First-principles data

- single As vacancy near where HfO₂ meets the In-terminated (001) face of InAs, 5.0 Å into the InAs from interface 1, the upper cation-terminated (001) face of InAs against HfO2, at a site bonded to 4 In: r²SCAN (remark: one site in one model; one charge is only metastable; the defect moves or rebonds away from this site; not converged with the cell's size; the same calculation in HSE06 missed its lab check) thermodynamic charge transition level ε(-1/-3) referenced to the InAs valence band maximum 0.86 eV, thermodynamic charge transition level ε(-2/-3) referenced to the InAs valence band maximum 0.87 eV
- single O vacancy near where Al₂O₃ meets the In-terminated (001) face of InAs, 0.4 Å into the amorphous Al2O3 from interface 1, the upper cation-terminated (001) face of InAs against Al2O3: HSE06 (remark: one site in one model; one charge is only metastable; this method missed its lab check) thermodynamic charge transition level ε(+1/0) referenced to the InAs valence band maximum 0.60 eV